Computed values

crystal  system  method  remark  result
saddle point for WCl$_{5}$ + B(OH)(OSiH$_{3}$)$_{2}$ → W(OB(OSiH$_{3}$)$_{2}$)Cl$_{4}$ + HCl on the gas-phase potential energy surface  doublet path; second reactant: a molecular model of boron's hydroxyl; surface modeled: silica  ωB97X-D3(BJ)  -  H-Cl distance (forming bond) 1.47 Å; Mayer bond order (MBO) of the H–Cl bond being formed 0.63
amorphous In-Ga-Zn oxide (In:Ga:Zn = 5:1:6)  O atom (bonded to 2 In and 1 Ga; 3.42 Å from the defect) at interstitial H (charge +1; as a hydroxyl; nearest metals Zn at 2.4 Å, Zn at 2.6 Å, In at 2.7 Å, In at 2.9 Å and Zn at 3.0 Å)  LAK on r2SCAN geometries  such values missed their lab check; a learned potential made the glass  ¹⁷O quadrupole coupling constant (C_Q) 4.68 MHz
pristine ruthenium (0001) substrate  C atom (bonded to 3 H and Si; one of 3 alike) of intact adsorbed SiMe3(NEt2), coverage = 0.99/nm2  PBEsol ΔSCF on r2SCAN+rVV10 geometries  its lab check passed, but had no case like this; the hole is probably overscreened in this small cell; a charge-transfer final state, so the main line may lie higher  C 1s core-electron binding energy (CEBE) from E$_{F}$ on a scale anchored to one measured line 284.97 eV
amorphous InGaZnO$_{4}$ generated with a cooling rate of 3 K/ps  O atom (neighbours Ga at 1.82 Å (which has 4 O), Zn at 1.92 Å (4 O), Zn at 1.99 Å (4 O); 2.47 Å from the defect) at interstitial H (charge -1; as H on metal; nearest metals Zn at 1.7 Å, In at 2.0 Å, Ga at 2.4 Å, Zn at 3.0 Å and Ga at 3.1 Å)  HSE06 on r2SCAN geometries  such values missed their lab check; a learned potential made the glass; usually not the lowest form at this charge  ¹⁷O quadrupole coupling constant (C_Q) 4.90 MHz; electric field gradient asymmetry parameter 0.38
gaseous HfF2(OH)⁻  singlet, anion of: difluoro(hydroxo)hafnium  ωB97X-D3(BJ)  -  net Hirshfeld charge on the Hf atom 0.05 e; Hirshfeld charge per F atom -0.35 e; Hirshfeld charge on the OH ligand -0.35 e
adsorbed Si atom on Si-terminated PdSi(011) (MnP structure)  unreconstructed surface, lowest-energy termination  PBEsol + transition-state theory with r2SCAN vibrations  the same calculation in r2SCAN missed its lab check on pure metals' adatoms; this ideal face wouldn't be stable in equilibrium  log10 D of the defect itself, not weighted by its concentration, in cm²/s at 300 °C across [100] -6.3; log10 surface mass diffusivity δD [cm³/s], stoichiometric crystal, across [100], 100 °C -20.0; log10 surface mass diffusivity δD [cm³/s], stoichiometric crystal, across [100], 300 °C -16.3; log10 surface mass diffusivity δD [cm³/s], stoichiometric crystal, across [100], 400 °C -15.3
β-zirconium monosilicide  -  r2SCAN + Boltzmann transport  this method missed its lab check  EMFP at 295 K, ∥ a (ρλ product / phonon-limited resistivity) 18.0 nm; EMFP at 295 K, ∥ b (ρλ product / phonon-limited resistivity) 16.9 nm; λ$_{c}$ at 295 K, electron mean free path from (ρλ)_c/ρ$_{ph}$,c 19.0 nm; current-weighted electron mean free path along the a axis at 295 K 20.0 nm; electron mean free path along [010], weighted by contribution to the current, at 295 K 18.0 nm; c-axis electron mean free path at 295 K (current-weighted average) 20.5 nm
m-hafnium oxide  vacancy–silicon complex (VO–SiHf), charge -1, spin 1/2, on the O site with 3 Hf at a mean 2.08 Å, about C1 symmetry, nucleus: Si with 2 O at 1.70 to 1.74 Å and 1 Hf at 2.75 Å, part of the defect and with the most spin  r2SCAN on HSE06 geometries  the isotropic part lacks core polarization  A$_{iso}$(²⁹Si) -828 MHz; silicon-29 dipolar hyperfine coupling constant (A∥ − A$_{iso}$)/2 -63.6 MHz
interstitial Na impurity in hydrogenated silicon carbonitride dielectric (amorphous SiCN:H, [H] = 21 at.%)  charge state +1, averaged over cells  r2SCAN meta-GGA  the glass is a bond-switching model; the guest binds to a flaw of the glass in some cells  Bader net charge q$_{B}$ of Na at the initial site of the migration path 0.89 e; M$_{tot}$ (initial state of migration) 0 μB; d$_{NN}$(Na) in the initial state of migration 2.41 Å; strain energy of the amorphous host at the initial state of the hop -0.32 eV
gas-phase reaction PtF2 → PtF + F  -  a collision-limit estimate on CCSD(T)//PBE0-D3(BJ) with Lindemann falloff  not checked against measurements; spin-orbit coupling is treated only roughly  log10 of an upper bound on the rate constant in s⁻¹ at 300 °C, in 100 Pa of N$_{2}$ -28.0
perovskite SrTiO3 with 2 Al for Ti and 1 O vacancy in 8 formula units  lowest arrangement found, stress-free, space group Amm2, pseudocubic axes a ≤ b ≤ c  r2SCAN+rVV10  this method missed its lab check; its symmetry isn't settled; omits the quantum motion that keeps real SrTiO3 non-polar  soft-mode wavenumber along a 13 cm-1; frequency of the b-polarised soft phonon 13 cm-1; soft-mode frequency along the c axis 71 cm-1; soft-mode dielectric strength normalised to the sum over all polar phonons (E ∥ a) 0.21; soft-mode dielectric strength normalised to the sum over all polar phonons (E ∥ b) 0.21; soft-mode fraction of the ionic dielectric constant along c 0.99
monoclinic P21/c ZrO$_{2}$ co-doped with Y (6.25%) and Ta (6.25%) on the cation sublattice  -2% biaxial strain relative to the polar phase's (001) plane, lowest-energy orientation for this phase, one Zr$_{28}$Y$_{2}$Ta$_{2}$O$_{64}$ SQS cell  HSE06 on r2SCAN+rVV10 geometries  not checked against measurements  ΔE relative to the polar Pca2_1 film -42.7 meV per formula unit
hydrogen-terminated Si(001)-2×1 surface  reaction H* + H* → H2(g) (recombinative desorption; both atoms leave one Si atom) with both atoms from the first of two neighbouring top atoms that aren't dimerised (SiH-H and SiH-H), surface cell area 2.36 nm²  ωB97M-V//r2SCAN+rVV10  not checked against measurements  overall reaction energy, products separated 1.89 eV; energy of reaction to the adsorbed products (desorption not included) 2.05 eV
clean anatase TiO$_{2}$ (101) slab  etch step CH3F(g) → CH3 (on 1 O) + F (on 1 Ti) (CH3F breaking its C-F bond), surface unit cell of 1.16 nm²  transition-state theory on rev-vdW-DF2//r2SCAN+rVV10  not checked against measurements  log10 of the rate per empty site in s⁻¹ for gas-phase reactant at 1 Torr crossing the barrier at 25 °C -16.0; log10 of the rate per empty site in s⁻¹ for gas-phase reactant at 1 Torr crossing the barrier at 250 °C -8.5; log10 of the rate per empty site in s⁻¹ for gas-phase reactant at 1 Torr crossing the barrier at 600 °C -4.2; log10 k (k in s⁻¹) at 25 °C, starting from the adsorbed state -13.2; log10 k (k in s⁻¹) at 250 °C, starting from the adsorbed state -2.5; log10 k (k in s⁻¹) at 600 °C, starting from the adsorbed state 3.3
bare alpha-Al$_{2}$O$_{3}$ (0001)  O atom (bonded to C and Ti, and to Al of the surface; one of 3 alike) of intact adsorbed Ti(OiPr)4, coverage = 0.73/nm2  PBEsol ΔSCF on r2SCAN+rVV10 geometries  its lab check passed, but had no case like this  O 1s XPS binding energy referred to the vacuum level of the surface before adsorption and calibrated to a single measured peak 537.02 eV; O 1s chemical shift referenced to the substrate's own O 1s line 1.56 eV
SiHCl$_{3}$/δ-Ni$_{2}$Si(100) (Ni-terminated, axes b < a < c)  -  detailed balance with unit sticking on rev-vdW-DF2  this method missed its lab check on binding energies; some starts fell apart, so it may be short-lived  lg(k$_{des}$/s⁻¹) at T = 200 °C 0.3; lg(k$_{des}$/s⁻¹) at T = 300 °C 3.1; lg(k$_{des}$/s⁻¹) at T = 400 °C 5.0